DFT results

Au3Cu2In [Cmmm] by r²SCAN => formation energy -0.08 eV/atom
Ag3Al [R-3m] by LDA (remark: doubtful: it includes the strain energy of another functional's geometry) => formation energy -0.04 eV/atom
Cu2GaY2 [C2/c] by HSE06 (remark: doubtful: it includes the strain energy of another functional's geometry) => formation energy -0.43 eV/atom
BaCl2H [P2/m] by r²SCAN => formation energy -2.19 eV/atom
Zn3Zr2 [Cmcm] by r2SCAN+SOC (remark: doubtful: it includes the strain energy of another functional's geometry) => formation energy -0.31 eV/atom
PuZnPd [Imma] by r²SCAN (remark: doubtful: it includes the strain energy of another functional's geometry) => formation energy -0.54 eV/atom
CoFeSi [Pnma] by LDA (remark: doubtful: it includes the strain energy of another functional's geometry) => formation energy -0.52 eV/atom
Ag2AsS2Se2Zn [C2] by BEEF-vdW (remark: doubtful: it includes the strain energy of another functional's geometry) => formation energy -0.19 eV/atom
Pd2AuCu2 [C2/m] by HSE06 (remark: doubtful: it includes the strain energy of another functional's geometry) => formation energy -0.18 eV/atom
MnPSe4 [C2/m], two-dimensional (2D) nanosheet, 1-layer-thick film by GGA-PBEsol (remark: doubtful: it includes the strain energy of another functional's geometry) => formation energy -0.24 eV/atom
GaGeSe [R-3m], two-dimensional (2D) nanosheet, 1-layer-thick film by SCAN+rVV10 (remark: doubtful: it includes the strain energy of another functional's geometry) => formation energy -0.36 eV/atom
Al4Ga2InN10Sc3 [C2] by PET-MAD-S 1.6 (machine-learned potential) => formation energy -1.31 eV/atom
Mg3HfTiMnN6 [C2] by SevenNet-l3i5 (machine-learned potential) => formation energy -1.12 eV/atom
In4S2Se3Te [Pm] by PET-OMat-S (machine-learned potential) (remark: doubtful: it includes the strain energy of another functional's geometry) => formation energy -0.45 eV/atom
Hf4MoNb4Ta3 [I4mm] by GGA-PBEsol => formation energy 0.04 eV/atom
Ga5PAs3Sb [Imm2] by r²SCAN => formation energy -0.39 eV/atom
F6PdSn [P-31c] by r2SCAN+SOC (remark: doubtful: it includes the strain energy of another functional's geometry) => formation energy -2.08 eV/atom
Ag8Hf [I4/mmm] by GGA-PBEsol => formation energy 0.04 eV/atom
Co2Ni2Pt [R-3m] by r2SCAN+rVV10 (remark: doubtful: it includes the strain energy of another functional's geometry) => formation energy 0.05 eV/atom
ScRuCoP2 [I-4m2] by HSE06 (remark: doubtful: it includes the strain energy of another functional's geometry) => formation energy -0.99 eV/atom
Ge2La2Pd [C2/m] by PET-OMAD-S (machine-learned potential) => formation energy -0.99 eV/atom
HfSeTe [F-43m] by LDA (remark: doubtful: it includes the strain energy of another functional's geometry) => formation energy -1.00 eV/atom
ordered Hf1.5Ti1.5Si2 [Amm2] by SOGGA => formation energy -0.88 eV/atom
Br5Cs2GeI [I4mm] by rSCAN (remark: doubtful: it includes the strain energy of another functional's geometry) => formation energy -1.34 eV/atom